PET-OMAD-S (machine-learned potential) gives orthorhombic Nb1 Si1 [Pnma, orthorhombic] a volume per atom of 15.1 Å³/atom. PBEsol gives tetragonal Cl2 K4 O1 [I4/mmm, tetragonal] (remark: without LO-TO splitting) a highest-frequency Γ mode without LO–TO splitting of 298 cm^-1. r2SCAN gives monoclinic ordered RuAl1.75In1.25 [Cm, monoclinic] a mean In–neighbor distance (2 nearest neighbors) of 2.630 Å and a mean Al–neighbor distance (2 nearest neighbors) of 2.554 Å. rVV10 predicts that ScSb2Se2S2Br [C2/m] (+2% uniaxial strain along [010], other dimensions held) has a lowest q = 0 optical phonon frequency ν_opt (minus sign if imaginary) of 43.82 cm^-1. N12 gives orthorhombic Cs3 Fr1 I4 [Cmmm, orthorhombic] a lowest q = 0 optical phonon frequency ν_opt (minus sign if imaginary) of 17.56 cm^-1, a relative permittivity εr (electronic contribution, averaged over directions) of 2.686 and an orientationally averaged refractive index in the long-wavelength limit of 1.639. PET-OMat-S (machine-learned potential) predicts that orthorhombic Mo2 Ni1 Rh1 [Pmm2, orthorhombic] has a bulk modulus K of 243 GPa. r2SCAN gives w-boron arsenide (uniaxial strain ∥ [0001]: -1.5%) an elastic strain energy of 3.898 meV/atom and a uniaxial tensile stress (negative in compression) of -6.072 GPa. HSE06+D3 gives hexagonal phosphorus pentafluoride (PF5) [P6_3/mmc, hexagonal] (1 GPa) (remark: without LO-TO splitting) a highest-frequency Γ mode without LO–TO splitting of 1012 cm^-1. GFN1-xTB (tight binding) gives tetragonal Ge2 Si3 Sn1 [I-4m2, tetragonal] (1 GPa) a volume per atom of 23.8 Å³/atom. RPA@r2SCAN gives ceria (CeO2) [Fm-3m, cubic] an E_f of -3.70 eV atom⁻¹. As measured, it has a formation enthalpy of -1088.7 kJ/mol (cerianite, 298.15 K). PBEsol+D3(BJ) predicts that monoclinic Ca2 N2 Se1 [C2/c, monoclinic] has a volume per atom of 17.0 Å³/atom. HSE06 gives 2H-gallium arsenide (+3% (11-20) biaxial strain) a theoretical Eg of 0.65 eV. Experimentally, unstrained GaAs (phase not stated) has a band gap of 1.4 eV (n+ layer, rounded value). SCAN predicts that hexagonal tungsten tetraboride (WB4) [P6_3/mmc, hexagonal] has a density of states within about 0.2 eV of the Fermi energy of 0.100 states/eV per atom. HSE12 gives trigonal Hf1 N2 Sc3 Sn2 [P3m1, trigonal] a theoretical Eg of 0.00 eV. HSE06+D3 gives rhombohedral gallium telluride (GaTe) [R-3m, rhombohedral] (using the GaSe cell parameters) a mean nearest-neighbour distance of 2.478 Å and an average Te-site bond length (3 nearest neighbors) of 2.573 Å. PBEsol predicts that Ti6CO2 [P-31m] has an E_f of -1.52 eV atom⁻¹.